Calculated properties

r2SCAN gives cubic LiYTl2 (space group Fm-3m) a bulk resistivity at room temperature of 21.2 uOhm cm.